Simulation summary

* hydroxylated α-cristobalite SiO2(101) (single silanols, 4.9 OH/nm²), band of the rock of CH3 bonded to Si (the highest in wavenumber of 3 such; 3 modes per cell) at the reacting site before the step O-SiMe3* + ZrCl4 → O-ZrCl3* + SiMe3Cl (earlier: SiMe3(NMe2) binds at O-H and loses NMe2 as HNMe2), A_cell = 1.6 nm²: DFT-PBEsol (remark: not checked against measurements) infrared intensity per cell for polarization perpendicular to the surface 40 km/mol